Pt3PdCoNiGe6 [Pm] by MACE-MPA-0 (machine-learned potential) => bulk modulus 137 GPa
AuCuSc$_4$Hf$_2$ [No. 47], superlattice with 2/2 periodicity by PET-OMat-S (machine-learned potential) => formation energy -0.24 eV per atom